crystal	symmetry	system	functional	remark	result
Cu$_5$AuI$_6$	P3m1, trigonal	+1% biaxial strain parallel to (11$\bar{2}$0)	MACE-MPA-0 (machine-learned potential)	-	E(ε) − E(0) 0.995 meV per atom; mean biaxial stress (tension positive) 0.550 GPa
CsCl-type lithium auride	Pm$\bar{3}$m, cubic	-	AM05	doubtful	average Fermi velocity 8.752 10⁵ m/s
VTiO$_4$	P$\bar{4}$2$_1$m, tetragonal	-1% axial strain in the [110] direction	DFT-PBEsol	-	unit cell dimension a 4.535 Å; lattice constant c 5.786 Å; mass density 4.544 g/cm³; mean nearest-neighbour distance 1.889 Å; shortest Ti–X distance (X in the first shell) 1.908 Å; distance from Ti to its farthest first-shell neighbor 2.010 Å
Nb$_4$Ta$_2$C$_3$	P$\bar{3}$m1, trigonal	-1.5% axial strain in the [1$\bar{1}$00] direction	SevenNet-l3i5 (machine-learned potential)	-	E(ε) − E(0) 2.441 meV per atom; σ (uniaxial, tension positive) -3.620 GPa